gaseous RhFCl2⁺, cation of: dichlorofluororhodium | ωB97M-V//ωB97X-D3(BJ) (remark: a ground state's spin is unsure) | 2S+1 (ground state) 4
gaseous Sn(CF3), name: (trifluoromethyl)tin | ωB97M-V//ωB97X-D3(BJ) | 2S+1 (ground state) 2